- BH₂I(ads) → BH₂(ads) + I(ads) on the Mo(111) surface: optB88-vdW//rev-vdW-DF2 (remark: the same calculation in rev-vdW-DF2 missed its lab check; no saddle was found on the path; a reactant or product has no intact minimum) top of the proposed energy profile, with the gas-phase reactant as the zero of energy -0.64 eV